crystal, case, theory, remark, "substitution energy relative to the clean slab, per O replaced by NH, with NH3 as reactant and H2O as by-product (negative if exothermic) [eV]"
a free-standing (010) film of 6 cation layers cut from antipolar orthorhombic (Pbca) ZrO2, "indexed on a 10.1 × 5.3 × 5.1 Å cell, with 2 × (O replaced by NH) on each face per 51 Å² cell", one-shot HSE06 on r²SCAN+rVV10 orbitals and geometries, not checked against measurements; the bare film is only metastable, 0.890